Computed values

According to LDA, AlBN2 (space group P-4m2) has a largest normal-mode wavenumber at the simulation cell's Brillouin-zone center of 952.3 cm-1.
At the PET-OMat-S (machine-learned potential) level, ordered CdSe0.75S0.25 (space group P-43m) shows a largest normal-mode wavenumber at the simulation cell's Brillouin-zone center of 236.8 cm-1 and a mixing enthalpy with respect to F-43m CdS and F-43m CdSe of 4.038 meV atom⁻¹.
According to r²SCAN, ordered CaZr0.5Ti0.5O3 (space group Fm-3m) has a largest normal-mode wavenumber at the simulation cell's Brillouin-zone center of 898.5 cm-1.
At the GFN1-xTB (tight binding) level, AlGa4P4Sb (space group Cm) shows a largest normal-mode wavenumber at the simulation cell's Brillouin-zone center of 374.4 cm-1 and a mixing enthalpy with respect to Imm2 Ga5P4Sb and Imm2 Al5P4Sb of -21.36 meV atom⁻¹.
At the SevenNet-0 (machine-learned potential) level, ordered Ge0.5Sn0.5O2 (space group C2) shows a largest normal-mode wavenumber at the simulation cell's Brillouin-zone center of 883.6 cm-1.
At the PET-OMat-S (machine-learned potential) level, Sn2HfN4 (space group P21/m) shows a largest normal-mode wavenumber at the simulation cell's Brillouin-zone center of 772.7 cm-1.
According to PBE, ordered Ga0.5ScAl0.5BN3 (space group Cm) has a largest normal-mode wavenumber at the simulation cell's Brillouin-zone center of 1066 cm-1.
At the PET-MAD-S 1.6 (machine-learned potential) level, ordered Al0.75Ga0.25Te (space group I-42m) shows a largest normal-mode wavenumber at the simulation cell's Brillouin-zone center of 327.6 cm-1.
According to PBE, In3GaN4 (space group P-43m) has a largest normal-mode wavenumber at the simulation cell's Brillouin-zone center of 573.5 cm-1 and a mixing enthalpy with respect to F-43m GaN and F-43m InN of 29.93 meV atom⁻¹.
At the SevenNet-l3i5 (machine-learned potential) level, ordered CsAuI2.5Br0.5 (space group Fmm2) shows a largest normal-mode wavenumber at the simulation cell's Brillouin-zone center of 187.2 cm-1 and a mixing enthalpy with respect to I4/mmm CsAuBr3 and I4/mmm CsAuI3 of -0.327 meV atom⁻¹.
At the PBEsol level, fluorite-type magnesium fluoride (space group Fm-3m) shows a largest normal-mode wavenumber at the simulation cell's Brillouin-zone center of 469.8 cm-1.
According to MACE-MPA-0 (machine-learned potential), ordered BaZn0.75Cd0.25OSe (space group Pm) has a largest normal-mode wavenumber at the simulation cell's Brillouin-zone center of 524.2 cm-1.
At the SevenNet-0 (machine-learned potential) level, Nb2CuKO6 (space group R32) shows a largest normal-mode wavenumber at the simulation cell's Brillouin-zone center of 840.0 cm-1.
According to GFN1-xTB (tight binding), an isolated sheet of tungsten disulfide (WS2) has a largest normal-mode wavenumber at the simulation cell's Brillouin-zone center of 450.0 cm-1.
At the PBEsol level, elpasolite AlNaK2H6 shows a largest normal-mode wavenumber at the simulation cell's Brillouin-zone center of 1553 cm-1.
According to GFN1-xTB (tight binding), ordered In0.5Al0.25Ga0.25N (space group Pm) has a largest normal-mode wavenumber at the simulation cell's Brillouin-zone center of 496.0 cm-1.